Simulation summary

PBE0-D3(BJ) gives gaseous HfPh4 a Hf-C bond length (central atom to ligand) of 2.192 Å, a q(Hf) of the central atom, IAO of 1.41 e and a Bader partial charge on the Hf centre of 2.30 e.
transition-state theory on HSE06-D3(BJ)//r2SCAN+rVV10 gives MoO2Cl2 adsorbed on a full inhibitor layer of pivalic acid (bound by tBuCOOH + NH2* → C5H9O2* + NH3; 3.4 per nm²), less one molecule per cell, on NH2/NH-terminated amorphous Si3N4 (4.3 NH2/nm², 4.3 NH/nm²) (1.16 nm² supercell, gas pressure 10 Pa) (remark: not checked against measurements; one patch of a glass that a learned potential made; the slab has a lower form; with estimated vibrations) a lg θ_eq for molecular adsorption at 400 °C, with no reactions considered of -6.2.
PW6B95-D3(BJ)//ωB97X-D3(BJ) gives the gas-phase protolysis TiF4 + CH3OH → Ti(CH3O)F3 + HF (remark: the same calculation in ωB97M-V missed its lab check on activation energies) an enthalpy barrier at 298 K with respect to the free reactants on the singlet potential energy surface of 19.1 kJ/mol.
HISS predicts that a pair made of a hydrogen interstitial defect and interstitial oxygen (H_i–O_i) in low quartz (silicon(IV) oxide) (total magnetic moment 0 μB for q = +1 and 1 μB for q = 0, metastable configuration at q = 0) (remark: this method missed its lab check) has a (0/+) CTL above the VBM of 2.90 eV and a (0/+) CTL below the CBM of 6.07 eV.